Crystal; Symmetry; Case; Method; (001) out-of-plane strain [%]
Sr3HfRuO7; I4mm; +0.8% biaxial strain in the (001) plane; PBE; -0.512